Relaxed structures from a DFT study of interstitial O near the interface of SiO2 on 4H-SiC(11-20)

They can include metastable forms and reference structures, such as a clean host or a free molecule. Learned potentials proposed many of the starting structures, and made any amorphous part.

A periodic cell (C160H8O115Si212, charge +1, net moment 1 μB), relaxed in HSE06:
495
Lattice="10.6618 10.0772 0 -10.6618 10.0772 0 0.455 0.5969 26.1351" pbc="T T T"
C -2.562 12.188 0.537
C 8.107 12.195 0.544
C -4.25 9.517 0.619
C 6.418 9.521 0.619
Si -7.866 10.232 0.643
Si 2.798 10.236 0.636
C -7.846 12.153 0.614
C 2.825 12.157 0.596
Si 4.572 5.186 0.729
C -6.111 7.079 0.665
C 4.554 7.076 0.672
C -0.609 7.22 0.749
Si -4.318 7.62 0.676
Si 6.347 7.621 0.674
Si -2.548 10.285 0.725
Si 8.119 10.29 0.73
Si 4.573 15.268 0.732
C -0.611 17.3 0.748
Si 1.017 2.635 0.788
C 0.933 4.531 0.798
C -4.325 4.598 0.834
Si -0.739 5.352 0.804
C -9.585 9.515 0.767
C 1.078 9.514 0.758
Si 1.023 12.715 0.775
Si -4.334 12.802 0.779
Si 6.332 12.805 0.781
C 0.936 14.611 0.79
C -4.325 14.672 0.83
Si -0.738 15.431 0.795
Si 1.178 7.67 0.897
Si 1.175 17.748 0.902
Si -1.642 12.805 2.14
Si 0.125 0.171 2.237
Si -1.643 2.729 2.152
C 3.683 4.55 2.245
C -3.389 7.107 2.232
C 7.274 7.107 2.23
Si -1.614 7.77 2.241
C -6.989 9.615 2.209
C 3.674 9.617 2.203
C -1.649 9.657 2.236
C 9.015 9.658 2.242
Si -5.216 10.223 2.166
Si 0.125 10.248 2.228
Si 5.449 10.226 2.165
Si -6.968 12.743 2.199
Si 3.699 12.746 2.191
C 3.686 14.629 2.25
Si -1.613 17.849 2.24
C 0.115 2.054 2.279
C -1.635 4.62 2.284
Si -3.411 5.224 2.321
Si 1.911 5.161 2.3
Si -6.942 7.712 2.257
Si 3.72 7.713 2.256
C -5.204 12.111 2.264
C 0.118 12.132 2.265
C 5.462 12.114 2.266
C -1.633 14.696 2.274
Si 1.914 15.239 2.295
Si -3.41 15.301 2.314
C 1.985 7.031 2.381
C 1.986 17.109 2.383
C -4.306 9.615 3.728
C 6.357 9.616 3.728
Si 2.8 10.245 3.749
C 2.794 12.136 3.743
C -2.53 12.164 3.721
C 8.133 12.164 3.732
Si 1.01 2.678 3.806
C -4.312 4.571 3.822
C 1.015 4.559 3.83
Si -0.751 5.212 3.816
Si 4.578 5.198 3.776
C -6.047 7.099 3.782
C -0.745 7.113 3.79
C 4.615 7.098 3.777
Si -4.281 7.731 3.769
Si 1.036 7.718 3.827
Si 6.381 7.732 3.765
C -9.635 9.608 3.776
C 1.028 9.608 3.767
Si -7.863 10.242 3.758
Si -2.536 10.271 3.761
Si 8.127 10.272 3.766
C -7.872 12.133 3.753
Si -4.312 12.757 3.78
Si 1.013 12.756 3.794
Si 6.351 12.758 3.787
C -4.313 14.647 3.811
C 1.019 14.637 3.822
Si -0.747 15.29 3.805
Si 4.58 15.277 3.786
C -0.742 17.191 3.787
Si 1.038 17.796 3.829
Si 0.133 0.167 5.316
C 0.127 2.057 5.34
Si -1.645 2.692 5.299
C -1.643 4.578 5.34
C 3.684 4.569 5.304
Si -3.418 5.206 5.338
Si 1.912 5.201 5.344
C -3.407 7.102 5.313
C 7.258 7.103 5.306
Si -6.961 7.723 5.312
Si -1.637 7.732 5.318
Si 3.7 7.723 5.301
C -6.974 9.612 5.302
C -1.648 9.622 5.3
C 3.69 9.612 5.291
C 9.015 9.624 5.306
Si -5.199 10.242 5.283
Si 0.133 10.243 5.306
Si 5.464 10.244 5.282
C -5.202 12.134 5.311
C 0.129 12.133 5.324
C 5.464 12.135 5.319
Si -6.98 12.757 5.298
Si -1.644 12.769 5.285
Si 3.687 12.76 5.29
C -1.64 14.656 5.326
C 3.69 14.65 5.32
Si -3.415 15.284 5.322
Si 1.918 15.28 5.337
Si -1.634 17.811 5.314
C 1.924 7.096 5.352
C 1.925 17.175 5.353
Si 4.58 5.202 6.821
C -6.076 7.101 6.847
C 4.589 7.098 6.83
Si -4.302 7.725 6.84
Si 6.363 7.727 6.831
C -4.311 9.613 6.828
C 1.022 9.613 6.847
C 6.354 9.614 6.829
Si -7.865 10.242 6.845
Si -2.535 10.247 6.833
Si 2.799 10.245 6.828
Si 8.13 10.249 6.842
C -7.87 12.135 6.849
C -2.537 12.141 6.828
C 2.797 12.138 6.83
C 8.129 12.142 6.846
Si -4.314 12.762 6.838
C -4.307 14.651 6.845
Si -0.744 15.286 6.848
Si 1.016 2.684 6.874
C -4.307 4.573 6.867
C 1.019 4.572 6.883
Si -0.754 5.207 6.868
C -0.747 7.102 6.858
Si 1.028 7.724 6.868
C -9.641 9.615 6.86
Si 1.021 12.762 6.855
Si 6.351 12.762 6.853
C 1.028 14.65 6.868
Si 4.583 15.283 6.852
C -0.742 17.183 6.85
Si 1.032 17.804 6.87
C 3.684 4.567 8.34
C 0.131 2.067 8.426
Si -1.646 2.688 8.392
C -1.642 4.575 8.403
Si -3.419 5.203 8.394
Si 1.912 5.204 8.41
C -3.414 7.097 8.377
C 1.921 7.099 8.402
C 7.258 7.104 8.365
Si -6.968 7.726 8.378
Si -1.64 7.723 8.387
Si 3.695 7.727 8.351
C -6.98 9.617 8.391
C -1.647 9.612 8.372
C 3.687 9.612 8.367
C 9.018 9.619 8.384
Si -5.203 10.242 8.368
Si 0.128 10.244 8.38
Si 5.463 10.244 8.368
C -5.206 12.137 8.374
C 0.128 12.138 8.397
C 5.462 12.135 8.391
Si -6.982 12.757 8.385
Si -1.645 12.764 8.365
Si 3.685 12.761 8.367
C 3.694 14.65 8.386
C -1.632 14.654 8.374
Si -3.404 15.286 8.357
Si 1.924 15.284 8.394
C 1.921 17.181 8.402
Si -1.631 17.808 8.378
Si 0.133 20.328 8.4
Si 4.588 5.205 9.825
C -4.312 4.564 9.928
Si -0.75 5.201 9.935
C -6.082 7.103 9.911
C -0.741 7.094 9.926
C 4.597 7.098 9.868
Si -4.302 7.719 9.904
Si 1.026 7.722 9.928
Si 6.375 7.729 9.891
C -9.647 9.626 9.946
C -4.317 9.611 9.906
C 1.015 9.612 9.922
C 6.352 9.615 9.914
Si -7.871 10.248 9.937
Si -2.54 10.239 9.9
Si 2.788 10.241 9.897
Si 8.133 10.247 9.92
C -2.539 12.137 9.901
C 2.787 12.128 9.891
C 8.127 12.14 9.936
Si -4.313 12.765 9.896
Si 1.018 12.762 9.935
Si 6.343 12.755 9.934
C -4.29 14.658 9.884
C 1.04 14.651 9.928
Si -0.72 15.286 9.892
Si 4.573 15.278 9.926
C -0.733 17.182 9.912
Si 1.033 17.811 9.931
Si 1.016 2.693 9.973
C 1.028 4.578 9.974
C -7.875 12.138 9.951
C 3.697 4.573 11.332
C -3.388 7.073 11.421
C 7.299 7.106 11.42
Si -6.979 7.728 11.438
Si 3.692 7.724 11.375
C -1.648 9.604 11.43
C 3.673 9.598 11.44
Si -5.218 10.246 11.438
Si 5.44 10.241 11.441
C -5.213 12.141 11.433
Si 3.654 12.74 11.426
Si -1.639 12.758 11.424
C -1.584 14.648 11.415
Si -3.329 15.285 11.376
Si -1.596 17.817 11.448
Si -1.652 2.684 11.477
C -1.632 4.568 11.474
Si -3.419 5.183 11.451
Si 1.927 5.216 11.514
C 1.921 7.104 11.473
Si -1.624 7.717 11.456
C -6.994 9.639 11.493
C 9.023 9.625 11.462
Si 0.121 10.245 11.456
C 0.122 12.144 11.495
C 5.431 12.125 11.472
Si -6.979 12.774 11.475
C 3.669 14.624 11.453
Si 1.911 15.286 11.473
C 1.913 17.188 11.468
Si 0.141 20.344 11.496
C 0.138 2.088 11.552
Si 4.768 5.212 12.656
C 4.671 7.041 12.823
C -6.042 7.02 12.889
Si -4.305 7.701 12.908
Si 6.398 7.737 12.926
C -4.328 9.57 12.93
Si -2.57 10.207 12.945
C -2.554 12.102 12.94
C 2.721 12.08 12.91
Si -4.286 12.753 12.937
C -4.198 14.638 12.873
Si -0.751 5.224 13.01
C -0.743 7.105 13.033
Si 1.035 7.727 13.014
C 0.983 9.6 13.005
C 6.311 9.614 12.983
C -9.638 9.661 13.046
Si 2.748 10.199 12.975
Si 8.089 10.22 12.987
C 8.065 12.111 12.992
Si 6.303 12.736 13.027
C 6.325 14.616 12.986
C 1.061 14.689 13.049
Si 4.557 15.217 12.989
Si -0.732 15.299 12.962
C -0.715 17.19 13.007
Si 1.076 17.842 13.025
Si 1.012 2.741 13.128
C 1.066 4.634 13.143
Si -7.849 10.301 13.078
C -7.849 12.238 13.135
Si 1.002 12.786 13.058
O 4.082 4.564 13.949
Si 3.792 7.586 14.301
Si -3.462 5.281 14.442
Si -6.808 7.669 14.398
Si 3.543 12.648 14.431
Si -1.711 12.781 14.42
Si -1.738 2.722 14.45
C -1.735 4.603 14.479
C -3.474 7.131 14.456
C 7.219 7.096 14.503
Si -1.741 7.718 14.52
C 3.713 9.427 14.474
C -6.901 9.524 14.516
C 8.97 9.534 14.482
C -1.7 9.563 14.453
Si -5.112 10.098 14.54
Si 0.017 10.202 14.503
Si 10.683 10.226 14.541
C -5.013 11.929 14.47
C -1.686 14.665 14.471
Si -3.473 15.295 14.461
C 2.069 17.29 14.541
Si -1.661 17.749 14.526
C 0.015 2.06 14.627
C 2.031 7.175 14.553
Si 5.42 10.173 14.554
C 0.035 12.101 14.589
C 5.33 12.077 14.566
Si -7.151 13.23 14.599
C 3.692 14.549 14.582
Si 1.967 15.4 14.596
Si 1.728 5.355 14.84
H -2.203 9.961 15.341
O -5.911 12.459 15.342
H 8.475 9.918 15.382
H 2.847 12.129 15.627
O 4.706 6.945 15.713
O -5.942 7.224 15.744
O -4.529 14.882 15.681
O -4.281 4.994 15.827
O 6.068 9.341 15.836
O -4.424 9.373 15.836
O 3.104 9.405 15.801
O -7.579 9.499 15.808
O 0.574 9.458 15.849
O 0.916 15.13 15.807
C 2.943 4.343 15.886
O 0.579 5.298 15.949
O -1.271 6.993 15.942
O -2.249 12.4 15.941
O 5.442 12.738 15.854
Si -0.689 15.368 15.903
O -1.008 16.977 15.854
O 0.573 19.557 15.882
O 0.258 2.533 16.002
Si -1.002 5.383 15.995
Si -4.393 7.736 15.983
Si 6.312 7.743 15.972
Si 1.786 8.402 15.974
O 8.392 12.358 15.955
O 0.293 12.498 15.98
Si 4.95 14.328 15.982
Si 1.804 18.504 15.97
Si 4.614 5.189 16.18
H 2.449 4.056 16.808
Si -1.025 12.868 16.93
Si -1.091 2.825 16.954
O -1.108 14.486 17.202
O -1.366 4.419 17.253
O -3.765 7.42 17.448
O 6.899 7.412 17.432
O 1.694 7.597 17.356
O 4.343 14.643 17.425
O 1.685 17.706 17.353
O 4.659 5.278 17.774
O -0.997 2.087 18.348
O -1.049 12.141 18.331
Si -3.503 8.095 18.915
Si 7.138 8.082 18.927
Si 1.749 7.756 18.966
O -2.058 8.849 18.963
O 8.578 8.821 18.959
O -6.764 13.076 19.034
Si 4.552 14.364 18.995
Si 1.718 17.922 18.951
O -4.797 9.039 19.15
O 5.844 9.03 19.116
Si -6.035 14.508 19.139
O 3.319 8.029 19.23
O -7.402 8.203 19.244
O 4.015 12.902 19.329
O 0.579 19.011 19.319
O 0.62 8.845 19.354
O 6.114 14.418 19.371
O 3.739 10.434 19.623
O -6.78 10.597 19.586
O -4.512 14.296 19.555
O 1.466 6.423 19.843
O 1.413 16.596 19.828
Si -1.358 2.118 19.922
Si 4.413 9.018 19.868
Si -6.24 9.123 19.863
Si -1.311 12.173 19.922
O 3.744 15.446 19.851
Si -0.832 9.177 19.994
Si -0.866 19.273 19.99
O -3.445 7.071 20.149
Si -7.284 11.994 20.123
O 1.778 2.07 20.248
O 3.824 5.284 20.216
O 7.148 7.058 20.157
O 7.762 12.56 20.159
Si 3.327 11.816 20.269
O 1.741 12.066 20.264
O -2.838 12.5 20.282
O -0.911 10.717 20.427
O 9.63 10.723 20.437
O -0.443 13.286 20.695
Si 6.863 13.791 20.663
O -0.475 3.167 20.759
Si -3.667 13.764 20.818
Si 2.478 15.818 20.776
Si 2.454 5.722 20.933
Si 1.012 2.984 21.343
Si 1.029 13.077 21.303
O -2.944 4.876 21.362
O -0.954 8.405 21.396
O 4.617 8.639 21.418
O -6.092 8.728 21.422
O 1.779 14.502 21.375
O -2.813 15.005 21.366
O -0.949 18.484 21.386
O 1.673 4.447 21.509
Si -3.491 6.369 21.602
O -6.784 12.153 21.644
Si -3.483 16.446 21.625
O 3.737 11.833 21.824
O 5.794 13.325 21.756
O -4.608 13.385 22.043
O 3.025 16.734 21.995
O -5.014 6.425 22.149
O 2.974 6.691 22.125
O 5.659 6.363 22.199
Si -6.261 7.429 22.376
Si 4.418 7.385 22.424
O -2.556 7.012 22.748
Si -5.603 12.336 22.712
Si 5.008 12.289 22.689
O 1.051 2.284 22.812
Si -1.681 8.363 22.832
O 1.032 12.417 22.787
O -2.573 17.136 22.759
Si -1.664 18.462 22.829
O -4.801 10.981 23.015
O 5.92 11.019 23.015
O -2.682 9.585 23.142
O 8.02 9.62 23.141
O -6.273 7.919 23.91
O 4.448 7.926 23.937
Si -3.493 10.731 23.941
O -0.532 8.292 23.974
Si 7.209 10.755 23.951
O -2.608 12.091 23.965
O 8.088 12.115 23.966
O 4.529 12.989 24.049
O -0.515 18.379 23.97
O -0.609 3.76 24.062
O -6.182 12.921 24.082
O -0.631 13.826 24.064
Si 0.868 3.124 24.186
Si 0.86 13.219 24.177
O 2.218 4.027 24.381
O 2.221 14.11 24.366
O -3.059 4.561 24.463
O -3.064 14.633 24.463
Si -2.002 3.311 24.777
Si -2.025 13.368 24.771
Si 3.637 13.749 25.139
Si 3.627 3.659 25.159
Si -6.704 8.357 25.391
Si 3.971 8.36 25.402
Si -0.359 8.979 25.419
O -4.19 10.453 25.403
O 6.491 10.47 25.403
Si -0.354 19.06 25.42
O 4.325 5.08 25.548
Si -2.887 5.79 25.532
O -3.206 7.409 25.489
O 7.455 7.407 25.489
O -6.796 9.991 25.507
O 3.877 9.995 25.505
O -1.514 10.107 25.544
O 9.151 10.111 25.547
Si -2.886 15.864 25.528
O 0.967 9.952 25.552
O 0.77 12.531 25.643
O 4.321 15.17 25.551
O 0.969 20.034 25.559
O 0.763 2.449 25.658
O -1.279 5.635 25.705
O 2.483 7.749 25.717
H -4.65 12.964 25.748
H 6.017 12.966 25.75
O -1.277 15.72 25.695
O 2.474 17.823 25.721
H 1.912 5.524 26.061
H 1.916 15.607 26.055

A periodic cell (C160H8O115Si212), relaxed in HSE06:
495
Lattice="10.6618 10.0772 0 -10.6618 10.0772 0 0.455 0.5969 26.1351" pbc="T T T"
C -2.555 12.184 0.543
C 8.106 12.197 0.544
C -4.24 9.512 0.636
C 6.419 9.521 0.614
Si -7.861 10.227 0.642
Si 2.8 10.231 0.629
C -7.848 12.148 0.62
C 2.827 12.154 0.592
Si 4.575 5.182 0.728
C -6.11 7.075 0.669
C 4.555 7.073 0.67
Si -4.317 7.617 0.684
Si 6.347 7.62 0.672
Si -2.541 10.281 0.735
Si 8.119 10.291 0.729
Si 4.572 15.265 0.734
Si 1.016 2.632 0.786
C 0.933 4.528 0.792
C -4.326 4.598 0.836
Si -0.739 5.351 0.806
C -0.608 7.218 0.755
C -9.581 9.514 0.767
C 1.079 9.512 0.756
Si 1.025 12.713 0.776
Si -4.328 12.8 0.784
Si 6.332 12.806 0.78
C 0.938 14.609 0.789
C -4.322 14.67 0.832
Si -0.736 15.43 0.796
C -0.609 17.3 0.75
Si 1.179 7.669 0.899
Si 1.176 17.747 0.905
Si -1.639 12.804 2.145
Si 0.125 0.17 2.235
Si -1.645 2.729 2.152
C 3.684 4.548 2.24
C -3.387 7.104 2.236
C 7.274 7.108 2.227
Si -1.612 7.768 2.247
C -6.985 9.612 2.207
C 3.673 9.616 2.198
C -1.643 9.654 2.243
C 9.015 9.658 2.239
Si -5.212 10.222 2.173
Si 0.129 10.246 2.231
Si 5.448 10.226 2.161
Si -6.967 12.742 2.199
Si 3.697 12.744 2.19
C 3.685 14.627 2.249
Si -1.613 17.849 2.24
C 0.112 2.053 2.274
C -1.635 4.619 2.284
Si -3.411 5.223 2.324
Si 1.912 5.159 2.296
Si -6.94 7.71 2.259
Si 3.721 7.711 2.253
C -5.203 12.11 2.267
C 0.121 12.13 2.267
C 5.461 12.113 2.263
C -1.632 14.696 2.274
Si 1.914 15.237 2.296
Si -3.408 15.301 2.315
C 1.986 7.03 2.381
C 1.987 17.107 2.383
C -4.303 9.614 3.732
C 6.355 9.617 3.723
Si 2.8 10.245 3.748
C -7.872 12.133 3.745
C 2.793 12.136 3.741
C -2.529 12.164 3.723
C 8.129 12.165 3.727
Si 1.009 2.678 3.801
C -4.313 4.57 3.822
C 1.014 4.56 3.823
Si -0.751 5.213 3.817
Si 4.578 5.199 3.771
C -6.046 7.097 3.78
C -0.744 7.113 3.793
C 4.614 7.099 3.773
Si -4.28 7.73 3.774
Si 1.037 7.719 3.829
Si 6.38 7.733 3.763
C -9.634 9.608 3.77
C 1.028 9.608 3.768
Si -7.862 10.242 3.753
Si -2.534 10.271 3.766
Si 8.125 10.273 3.763
Si -4.311 12.758 3.785
Si 1.012 12.756 3.797
Si 6.348 12.758 3.787
C -4.313 14.648 3.809
C 1.018 14.637 3.822
Si -0.747 15.29 3.807
Si 4.579 15.276 3.787
C -0.743 17.191 3.784
Si 1.038 17.796 3.829
Si 0.131 0.168 5.309
C 0.123 2.058 5.328
Si -1.649 2.694 5.295
C -1.645 4.58 5.338
C 3.684 4.571 5.292
Si -3.419 5.208 5.341
Si 1.911 5.203 5.339
C -3.406 7.104 5.316
C 7.257 7.105 5.302
Si -6.96 7.722 5.309
Si -1.637 7.733 5.324
Si 3.698 7.726 5.3
C -6.973 9.61 5.293
C -1.649 9.624 5.304
C 3.686 9.614 5.287
C 9.012 9.626 5.299
Si -5.199 10.243 5.286
Si 0.132 10.244 5.31
Si 5.461 10.246 5.28
C -5.202 12.135 5.314
C 0.126 12.134 5.326
C 5.459 12.137 5.315
Si -6.98 12.759 5.287
Si -1.646 12.77 5.291
Si 3.683 12.761 5.29
C -1.641 14.657 5.325
C 3.689 14.65 5.318
Si -3.416 15.286 5.322
Si 1.916 15.279 5.338
C 1.926 17.175 5.349
Si -1.636 17.812 5.312
C 1.922 7.098 5.351
Si 4.578 5.208 6.809
C -6.074 7.1 6.842
C 4.586 7.103 6.824
Si -4.302 7.728 6.845
Si 6.359 7.731 6.829
C -9.643 9.616 6.848
C -4.312 9.616 6.83
C 6.349 9.619 6.822
Si -7.867 10.243 6.831
Si -2.536 10.249 6.841
Si 2.794 10.248 6.828
Si 8.124 10.252 6.835
C -7.873 12.136 6.823
C -2.538 12.143 6.833
C 2.792 12.141 6.828
C 8.121 12.145 6.836
Si -4.315 12.765 6.847
C -4.308 14.654 6.84
Si -0.745 15.287 6.849
C -0.744 17.184 6.844
Si 1.012 2.686 6.862
C -4.309 4.577 6.868
C 1.016 4.574 6.871
Si -0.755 5.21 6.867
C -0.749 7.106 6.86
Si 1.027 7.727 6.872
C 1.018 9.616 6.85
Si 1.016 12.763 6.861
Si 6.346 12.765 6.852
C 1.026 14.651 6.867
Si 4.581 15.283 6.853
Si 1.031 17.805 6.866
C 3.682 4.572 8.315
C 0.12 2.068 8.402
Si -1.655 2.693 8.382
C -1.645 4.581 8.397
Si -3.42 5.21 8.398
Si 1.91 5.207 8.401
C -3.414 7.105 8.382
C 1.918 7.103 8.402
C 7.255 7.107 8.357
Si -6.967 7.725 8.371
Si -1.639 7.729 8.395
Si 3.692 7.732 8.352
C -6.98 9.614 8.369
C -1.652 9.617 8.381
C 3.679 9.618 8.362
C 9.011 9.622 8.371
Si -5.205 10.247 8.371
Si 0.124 10.246 8.391
Si 5.455 10.25 8.364
Si 10.786 10.252 8.385
C -5.209 12.142 8.384
C 0.122 12.14 8.403
C 5.454 12.143 8.386
Si -6.987 12.763 8.353
Si -1.65 12.767 8.377
Si 3.677 12.764 8.369
C -1.634 14.656 8.372
C 3.692 14.652 8.385
Si -3.406 15.289 8.355
Si 1.92 15.283 8.396
C 1.921 17.18 8.394
Si -1.635 17.81 8.373
Si 4.588 5.215 9.802
Si 1.003 2.694 9.948
C -4.308 4.578 9.933
Si -0.751 5.209 9.933
C -6.077 7.101 9.899
C -0.744 7.103 9.932
C 4.595 7.108 9.861
Si -4.301 7.73 9.913
Si 1.028 7.724 9.94
Si 6.37 7.737 9.886
C -9.655 9.624 9.924
C -4.322 9.622 9.912
C 1.008 9.616 9.931
C 6.343 9.624 9.901
Si -7.88 10.244 9.902
Si -2.543 10.246 9.916
Si 2.783 10.245 9.901
Si 8.119 10.253 9.906
C -7.887 12.134 9.883
C -2.547 12.142 9.916
C 2.779 12.134 9.892
C 8.113 12.147 9.917
Si -4.32 12.774 9.922
Si 1.008 12.762 9.948
Si 6.336 12.767 9.931
C -4.293 14.663 9.874
C 1.035 14.651 9.928
Si -0.727 15.287 9.895
Si 4.576 15.283 9.925
C -0.736 17.183 9.901
Si 1.029 17.81 9.921
C 1.023 4.579 9.954
C 3.7 4.578 11.28
C -3.393 7.109 11.444
C 7.295 7.115 11.405
Si -6.976 7.722 11.42
Si 3.698 7.727 11.389
C -6.999 9.618 11.443
C 3.671 9.607 11.429
C 9.005 9.628 11.438
Si -5.233 10.264 11.44
Si 5.435 10.252 11.436
Si -6.999 12.775 11.389
Si 3.652 12.752 11.427
C -1.595 14.652 11.415
Si -3.345 15.295 11.374
Si -1.606 17.82 11.436
C 0.104 2.083 11.51
Si -1.668 2.696 11.457
C -1.631 4.583 11.469
Si -3.415 5.21 11.466
Si 1.935 5.207 11.496
C 1.928 7.098 11.47
Si -1.616 7.729 11.475
C -1.663 9.618 11.455
Si 0.119 10.238 11.482
Si 10.775 10.265 11.466
C 0.106 12.143 11.514
C 5.429 12.143 11.466
C -5.229 12.157 11.472
Si -1.661 12.765 11.451
C 3.676 14.637 11.452
Si 1.913 15.287 11.471
C 1.915 17.186 11.453
Si 4.743 5.227 12.65
C 4.674 7.053 12.829
C -6.039 7.042 12.887
Si 6.399 7.75 12.922
Si -4.312 7.757 12.938
C 2.72 12.096 12.904
C -7.929 12.15 12.926
C -4.214 14.664 12.869
Si -0.718 5.223 13.006
C -0.72 7.105 13.036
C 1 9.583 13.019
C 6.303 9.632 12.966
C -4.38 9.651 12.974
Si -2.594 10.234 12.978
Si 2.76 10.21 12.975
Si 8.075 10.23 12.967
Si -7.904 10.26 12.98
C -2.59 12.127 12.983
C 8.062 12.125 12.975
Si -4.334 12.791 13.024
Si 6.305 12.76 13.024
C 6.341 14.646 13.001
C 1.06 14.695 13.043
Si 4.567 15.239 12.992
Si -0.733 15.306 12.956
C -0.718 17.192 12.986
Si 1.061 17.833 13.003
C 0.988 19.717 13.007
Si 0.992 2.727 13.074
C 1.09 4.604 13.113
Si 1.084 7.688 13.051
Si 1.004 12.791 13.068
O 3.945 4.489 13.821
Si -7.049 12.975 14.288
Si -1.732 2.733 14.43
Si 3.868 7.617 14.368
Si -6.828 7.697 14.382
C 8.965 9.549 14.448
Si 3.549 12.665 14.424
Si -1.699 12.802 14.434
Si -3.468 15.356 14.433
C -1.704 4.616 14.476
Si -3.438 5.319 14.469
C 7.24 7.141 14.486
C -3.461 7.183 14.481
Si -1.704 7.72 14.531
C -6.975 9.539 14.46
C 3.713 9.475 14.452
C -1.697 9.57 14.462
Si 0.031 10.188 14.515
Si 10.668 10.224 14.511
Si -5.262 10.259 14.549
C -1.679 14.683 14.461
C 2.055 17.294 14.525
Si -1.662 17.767 14.507
C 0.017 2.05 14.597
C 2.113 7.094 14.573
Si 5.434 10.201 14.56
C 0.047 12.098 14.605
C 5.334 12.107 14.553
C -5.36 12.176 14.616
C 3.696 14.573 14.576
Si 1.966 15.408 14.588
Si 1.917 5.176 14.838
H 8.464 9.924 15.347
H -2.188 9.959 15.361
H 2.853 12.16 15.623
O -4.526 15.003 15.615
O -5.943 7.306 15.732
O 4.754 7.252 15.718
C 3.022 3.845 15.752
O -4.276 5.028 15.839
O 0.552 9.379 15.838
O -7.659 9.542 15.751
O -4.5 9.512 15.802
O 3.047 9.465 15.751
O 6.189 9.45 15.818
O 5.454 12.768 15.844
O 0.921 15.131 15.801
O -0.984 16.996 15.831
O 0.715 5.206 15.925
O -1.174 6.963 15.919
O 8.39 12.381 15.935
Si -0.686 15.387 15.889
Si 1.763 18.507 15.944
O 0.52 19.541 15.864
O 0.257 2.487 15.982
Si -0.867 5.359 15.965
Si 6.283 7.805 15.961
Si -4.41 7.867 15.96
Si 1.812 8.361 15.953
O -2.233 12.415 15.95
O 0.303 12.495 16
O -5.129 12.635 15.979
Si 4.96 14.353 15.973
Si -5.778 14.152 16.235
H 2.512 3.409 16.609
Si -1.079 2.818 16.93
Si -1.018 12.886 16.938
O -1.281 4.419 17.233
O -1.096 14.506 17.197
O 1.679 17.704 17.331
O 6.947 7.46 17.411
O -3.78 7.56 17.428
O 1.722 7.61 17.367
O 4.343 14.667 17.417
O 4.729 4.684 17.698
O -1.022 2.073 18.326
O -1.075 12.171 18.35
Si 7.2 8.05 18.917
Si -3.527 8.163 18.923
Si 1.755 17.852 18.933
Si 1.755 7.785 18.964
O 8.632 8.821 18.973
O -2.068 8.881 18.997
Si 4.561 14.345 18.975
O -7.332 8.029 19.201
O 5.896 8.971 19.182
O -4.817 9.116 19.186
Si -5.966 14.346 19.226
O 3.321 8.039 19.278
O 0.627 8.888 19.34
O 3.95 12.909 19.291
O 6.13 14.333 19.328
O -6.448 12.829 19.375
O 0.648 18.958 19.355
O 3.822 10.444 19.604
O -7.04 10.415 19.678
O -4.445 14.462 19.689
O 1.428 6.467 19.85
O 1.44 16.518 19.804
Si -1.341 2.101 19.904
Si -6.275 9.035 19.876
Si 4.448 9.012 19.884
Si -1.322 12.19 19.94
O 3.811 15.423 19.887
Si -0.818 9.2 20
Si -0.807 19.261 19.993
O 3.721 5.213 20.058
O -3.507 7.096 20.13
O -3.384 17.075 20.14
O 7.777 12.508 20.193
O 1.807 2.163 20.257
Si -7.299 11.842 20.3
Si 3.334 11.799 20.251
O 1.737 11.986 20.282
O -2.843 12.513 20.336
O -0.919 10.735 20.448
O 9.724 10.724 20.42
Si 6.881 13.763 20.643
O -0.483 3.191 20.72
O -0.424 13.285 20.706
Si 2.51 15.765 20.772
Si 2.44 5.725 20.88
Si -3.676 13.758 20.909
Si 0.99 3.037 21.339
O -2.932 4.882 21.296
Si 1.044 13.029 21.304
O -0.911 8.41 21.397
O -6.089 8.647 21.429
O 1.829 14.435 21.358
O -0.912 18.495 21.401
O 1.636 4.499 21.535
O 4.618 8.676 21.452
O -2.813 14.949 21.549
Si -3.494 6.364 21.572
Si -3.445 16.432 21.626
O 3.754 11.846 21.805
O 5.815 13.337 21.756
O -6.89 11.858 21.853
O -4.754 13.302 21.991
O 3.025 16.672 22.015
O 3.023 6.664 22.065
O -4.998 6.375 22.177
O 5.678 6.379 22.151
Si -6.259 7.365 22.396
Si 4.436 7.387 22.409
O -2.542 7.007 22.708
Si 5.019 12.298 22.678
O 1.015 2.311 22.797
Si -1.651 8.344 22.822
Si -5.634 12.227 22.775
O 1.033 12.391 22.799
O -2.567 17.159 22.764
Si -1.648 18.475 22.829
O 5.931 11.029 23.011
O 8.041 9.639 23.137
O -4.755 10.924 23.05
O -2.633 9.573 23.153
O -6.273 7.882 23.922
O 4.443 7.889 23.938
Si 7.219 10.766 23.946
O -0.521 8.263 23.984
Si -3.442 10.707 23.966
O -2.587 12.088 23.968
O 8.099 12.126 23.966
O 4.532 12.992 24.04
O -0.508 18.38 23.978
O -0.604 3.784 24.079
O -6.15 12.876 24.141
O -0.623 13.829 24.069
Si 0.87 3.133 24.182
Si 0.863 13.211 24.178
O 2.238 4.01 24.372
O 2.223 14.105 24.364
O -3.058 4.568 24.462
O -3.062 14.623 24.475
Si -1.998 3.321 24.782
Si -2.014 13.366 24.779
Si 3.64 13.746 25.135
Si 3.635 3.645 25.172
Si -6.702 8.347 25.394
Si 3.97 8.348 25.397
Si -0.36 8.968 25.422
O -4.168 10.449 25.419
O 6.498 10.476 25.396
Si -0.351 19.062 25.424
O 4.332 5.071 25.548
Si -2.891 5.793 25.534
O -3.209 7.412 25.489
O 7.455 7.404 25.488
O -6.791 9.982 25.505
O 3.877 9.984 25.498
O -1.517 10.098 25.547
O 9.157 10.115 25.548
Si -2.884 15.862 25.531
O 0.962 9.948 25.552
O 0.771 12.526 25.646
O 4.322 15.168 25.552
O 0.974 20.033 25.559
O 0.767 2.449 25.65
O -1.284 5.643 25.71
O 2.48 7.744 25.717
H 6.018 12.969 25.747
O -1.275 15.72 25.696
O 2.473 17.82 25.724
H -4.638 12.956 25.754
H 1.91 5.521 26.054
H 1.918 15.604 26.054
